Simulation summary

Task: estimate the PBEsol result for Pt$_4$AgTiCu$_4$ intermetallic (Pmmm).
Answer: E$_{form}$ -0.33 eV atom⁻¹

Task: estimate the r2SCAN result for Sc$_6$Pt$_4$AlGa intermetallic (C2/m).
Answer: average volume per atom 18.8 Å³ per atom